Computed values

According to HSE, half-Heusler NbFeBi has a theoretical band gap of 1.43 eV. At the HSE level, CsSeO4 (space group P-1) shows a theoretical band gap of 5.85 eV.